HSE06-D3(BJ)//r2SCAN+rVV10 run on a-Si₃N₄ with 4.3 NH₂/nm² and 4.3 NH/nm², reaction FC6H4NH2 → C6H5FN* + H* (by N-H scission, opening one of the surface's Si-N bonds), 1.16 nm² surface unit cell (remark: not checked against measurements; its edge-sharing tetrahedra may be unusually reactive; one patch of a glass that a learned potential made; the slab has a lower form) finished: adsorbed-product state energy with respect to the isolated reactants = -0.83 eV
r2SCAN run on nickel monoaluminide [Pm-3m], C_Ni–C_Ni pair (both C atoms off-center), CsCl prototype, supercell of 108 sites, solute-solute distance 3.62 Å, ideal site distance 4.96 Å, 1 shared host neighbour, 1 Ni and 4 Al adjacent to each C (remark: not checked against measurements; the lone C has another site of nearly the same energy; may include binding to the vacancy beside C) finished: binding energy (positive for attraction) = -0.008 eV
r2SCAN+rVV10 run on H-saturated Ge(100)-2×1 (two H per dimer, one on each Ge), band of the antisymmetric C-H stretch of CH2 bonded to C and N (2 modes per cell) at the reacting site after the step Ge-H* + Hf(NEtMe)4 → Ge-Hf(NEtMe)3* + HNEtMe, 1.3 nm² supercell (remark: the product may have lower forms) finished: intensity-weighted band center in the harmonic approximation = 2947 cm^-1, band position with Morse anharmonic correction = 2809 cm^-1, ω_harm (D in place of H) = 2183 cm^-1
HSE06//r2SCAN+rVV10 run on anatase TiO₂(101) following replacement of oxygen by chlorine on the bare surface, 0.9 O/nm² removed and 2 Cl added per O, reaction O(surface) + 2 HCl(g) → 2 Cl(surface) + H2O(g), surface unit cell of 1.16 nm² (remark: not checked against measurements) finished: mean ΔE_rxn from zero up to this coverage = -0.71 eV
LAK on r2SCAN geometries run on amorphous InGaZnO₄ cooled from the melt at 3 K/ps, In atom (bonded to 5 O; to 6 O without the defect; 3.10 Å from the defect) at interstitial H (charge +1; as a hydroxyl; nearest metals Ga at 2.3 Å, Ga at 2.6 Å, In at 2.8 Å, In at 3.1 Å and In at 3.1 Å) (remark: such values missed their lab check, which had only other elements; a learned potential made the glass) finished: QCC C_Q for In-115 = -216 MHz
CCSD(T)//ωB97X-D3(BJ) run on gas-phase electron-impact dissociative ionization e + Pt(CO)₂(PH₃) → Pt(CO)(PH₃)⁺ + CO + 2e (remark: not checked against measurements) finished: thermochemical reaction threshold ΔE(0 K) = 8.95 eV
LAK on r2SCAN geometries run on a-In-Zn-O (cation ratio In:Zn = 1:1), In atom (neighbours O at 2.07, 2.14, 2.18 and 2.25 Å; H at 1.83 Å; nearest metal Zn at 2.98 Å; 1.83 Å from the defect) at an O vacancy holding two H (charge +1; as two H on metals; the missing O was bonded to 2 In and 1 Zn; nearest metals Zn at 1.8 Å, In at 2.1 Å, In at 2.2 Å, In at 3.2 Å and In at 3.4 Å) (remark: a learned potential made the glass; the structure isn't a minimum in HSE06; this form is never the stable one in HSE06) finished: Ns↑ − Ns↓ in the atom's PAW sphere = 0.001 electrons, atomic p spin population (PAW sphere) = 0.003 electrons, net spin of d character in the atom's projector augmented-wave sphere = 0.003 electrons
r2SCAN+rVV10 run on polar orthorhombic ZrO₂ (space group 29) with cation-site Sr at 3.12% and compensating O vacancies on 1.56% of the O sublattice, coherently strained (001) film, -3% biaxial, disorder represented by one Zr₃₁SrO₆₃ quasirandom cell, single ferroelectric domain, 1-axis long, 3-axis parallel to the fluorite-referenced polarization (remark: not checked against measurements) finished: elastic stiffness constant C11 = 441 GPa, elastic stiffness constant C22 = 351 GPa, elastic stiffness constant C33 = 393 GPa, elastic stiffness constant C23 = 145 GPa, elastic stiffness constant C13 = 141 GPa, elastic stiffness constant C12 = 204 GPa
r2SCAN on HSE06 geometries run on diamond cubic Si [Fd-3m], interstitial Ir, charge 0, spin 1/2, about Cs symmetry, nucleus: Si with 4 Si at 2.35 to 2.36 Å, 8.12 Å from the atom with the most spin, mean of 2 alike finished: local spin population from Voronoi analysis = 0.012 electrons
PBE0-D3(BJ)/SMD//B3LYP-D4 with 12 explicit outer waters run on stepwise complex formation [CrCl₄(H₂O)₂]⁻ + Cl⁻ ⇌ [CrCl₅(H₂O)]²⁻ + H₂O in water (remark: the same calculation in ωB97M-V/SMD missed its lab check; the method's mean absolute error on like measurements is 2.2 log units) finished: log10 of the complex formation constant at 25 °C = -7.9
optB88-vdW//r2SCAN+rVV10 run on OH-terminated amorphous Al₂O₃ (7.2 OH nm⁻²), reaction WOCl4 → WOCl3* + Cl* (with one of the surface's O pulled off it and onto the W in the product's settled form), 1.11 nm² surface unit cell (remark: r2SCAN+rVV10 missed its lab check on barriers; a higher saddle may lie on the way; includes a surface proton's move; one patch of a glass that a learned potential made; other bonds change too; the slab has a lower form) finished: ΔE‡ (from the adsorbed state) = 0.67 eV
PBE0-D3(BJ)//ωB97X-D3(BJ) run on reaction TiF₂(NH₃)(g) + e⁻ → TiF(NH₃)⁺(g) + F(g) + 2e⁻ (remark: not checked against measurements) finished: thermochemical reaction threshold ΔE(0 K) = 12.35 eV
r2SCAN+rVV10 run on restructured bare (010) surface of β-Ga₂O₃ following adsorption of 7.3 molecules of HCl per square nanometer, surface unit cell of 1.37 nm² (remark: a rebuilt layer, which a real surface needn't reach) finished: mean atoms-in-molecules (AIM) charge by Bader partitioning for added Cl with Ga coordination number 1 = -0.60 e, average Cl–Ga bond length of added Cl bonded to 1 Ga = 2.175 Å
harmonic transition-state theory on rev-vdW-DF2 run on surface reaction cyclo[CH(SiH₂)CHCHCHCH](ads) → Cp(ads) + SiH₂(ads) on Si-terminated hexagonal MoSi₂(10-11) (remark: this method missed its lab check on barriers; no saddle was found on the path) finished: lg(k_fwd/s⁻¹) at 200 °C = 5.4, lg(k_fwd/s⁻¹) at 300 °C = 7.2, lg(k_fwd/s⁻¹) at 400 °C = 8.4, log₁₀(k_−1/s⁻¹), reverse step, per site with θ = 1 for each reacting adsorbate, T = 300 °C = 8.2
PBEsol on rescaled r2SCAN geometries run on titanium(III) nitride [Fm-3m], I bound to the Ti vacancy (remark: not checked against measurements; the small cell strains the interstitial, raising its energy) finished: log10 of the vacancy-to-host-atom ratio at which half of the iodine is trapped at 100 °C = -69.1, log10 of the vacancy-to-host-atom ratio at which half of the iodine is trapped at 400 °C = -38.4, log10 of the vacancy-to-host-atom ratio at which half of the iodine is trapped at 800 °C = -24.2
r2SCAN+rVV10 run on near-interface C dangling bond with three Si neighbours in SiO₂ on the polar 4H-SiC surfaces, 0.8 Å into the 4H-SiC from interface 2, the C face, (000-1), of 4H-SiC against SiO2, total charge 0, reaction: C-F + H2O → C-OH + HF (remark: one path at one site in one model; an end point may not be fully relaxed; the reactants have a lower arrangement; not checked against measurements) finished: forward activation energy = 3.72 eV, ΔE_rxn = -0.08 eV